Calculated properties

rev-vdW-DF2 gives NH2 adsorbed on Ru(0001) precovered with 6.9 Cl per nm² (1.02 nm² cell) a minimum bond length from adsorbed-species nitrogen to surface ruthenium of 2.06 Å and a d(N–H) in the adsorbate of 1.03 Å.